tetragonal MoNi (P4/mmm) was studied in DFT (LDA), where its V/N equals 12 Å3/atom.
Within DFT-PBEsol, orthorhombic ZrTiSi (Ima2) is found to have a V/N of 17 Å3/atom.